Calculated properties

At the PET-OMAD-S (machine-learned potential) level, ordered Sn$_{0.25}$Si$_{0.75}$O$_{2}$ (space group Immm) shows a B$_{0}$ of 252 GPa.
At the DFT (PBEsol) level, 4H-ZnS (space group P6$_{3}$mc) shows a lattice constant a of 3.787 Å, a unit-cell parameter c of 12.40 Å, a density of 4.204 g/cm^3 and an avg. NN distance r$_{NN}$ of 2.320 Å. Experiment gives it a = 3.82, c = 12.48 Å (4H). Experiment gives ZnS (wurtzite, P63mc) a density of 4 g/cm³ (293 to 298 K).
According to DFT (LDA), TiMoSi (space group I41md) has a ΔH$_{f}$ of 0.14 eV per atom.
At the GFN1-xTB (tight binding) level, c-BP (-2.4% strain applied along the [111] axis) shows an E$_{strained}$ − E$_{unstrained}$ of 7.997 meV/atom and a uniaxial normal stress (compression negative) of -9.031 GPa.
At the GW (G₀W₀@PBE) level, antifluorite Li2Se (space group Fm-3m) (at 6 GPa) shows a calculated band gap of 4.24 eV.
According to DFT (PBEsol), MgZnSSe (space group R3m) has a density of 3.723 g/cm^3, an avg. NN distance r$_{NN}$ of 2.415 Å, a lattice constant a of 3.965 Å, a unit-cell parameter c of 19.72 Å and a ⟨d⟩ from the Mg site to its 4 NNs of 2.487 Å.
At the GW (G₀W₀@PBE) level, alpha-CsCl (space group Pm-3m) (at 3 GPa) shows a calculated band gap of 7.54 eV. Experimentally, CsCl (Pm-3m) at ambient pressure has a band gap of 8.3 eV.
At the DFT (r2SCAN) level, rock-salt YS (space group Fm-3m) (remark: without LO-TO splitting) shows a highest-frequency Γ mode without LO–TO splitting of 291 cm-1.